First-principles data

[r2SCAN+rVV10] bare (110) face of tungsten, reaction HfI4 → HfI3* + I* at a full inhibitor layer of (dimethylamino)trimethylsilane (bound by SiMe3(NMe2) → SiC5H14N* + ½ H2; 2.0 per nm²), in-plane cell area 1.48 nm² (remark: the inhibitors move aside, over an unknown barrier): r‡(Hf–I) for the reacting atoms = 4.07 Å, r‡(Hf–W) for the reacting atoms = 4.21 Å, r‡(I–W) for the reacting atoms = 3.45 Å